GGA-PBEsol predicts that monoclinic TiZrPbCaO₆ (#6) (remark: doubtful) has a directional harmonic mean hole mass ⟨1/m_h*⟩⁻¹ of 1.741 m_e.
WC gives orthorhombic ZrHf₃O₈ (#25) (+0.75% equibiaxial strain in (100)) a directional harmonic mean hole mass ⟨1/m_h*⟩⁻¹ of 1.171 m_e.
GFN1-xTB (tight binding) predicts that trigonal W₄S₃Se₅ (#156) (+1% equibiaxial strain in (0001)) has a directional harmonic mean hole mass ⟨1/m_h*⟩⁻¹ of 0.677 m_e, an energy relative to the unstrained structure of 2.370 meV per atom and an average in-plane normal stress (+ tensile, − compressive) of 2.069 GPa.
GGA-PBEsol gives tetragonal TiAl₂BaO₆ (#121) a directional harmonic mean hole mass ⟨1/m_h*⟩⁻¹ of 1.106 m_e.
r²SCAN predicts that Lu2ScAlO6 (I4/m) (at 16 GPa) (remark: doubtful) has a directional harmonic mean hole mass ⟨1/m_h*⟩⁻¹ of 1.302 m_e.
vdW-DF-cx gives tetragonal WSnO₅ (#107) (remark: doubtful) a directional harmonic mean hole mass ⟨1/m_h*⟩⁻¹ of 1.597 m_e.
LDA predicts that rhombohedral AsPSeTe₂ (#160) has a directional harmonic mean hole mass ⟨1/m_h*⟩⁻¹ of 0.180 m_e, a Voigt–Reuss–Hill shear modulus of 28.10 GPa, an isotropic Young's modulus in the Voigt–Reuss–Hill (VRH) scheme of 69.64 GPa, a c11 of 120.7 GPa and a c12 of 26.76 GPa.
r2SCAN+D3(BJ) gives PF5 (P63/mmc) (+4.5% shear strain between [1-100] and [0001]) (remark: doubtful) a directional harmonic mean hole mass ⟨1/m_h*⟩⁻¹ of 8.182 m_e.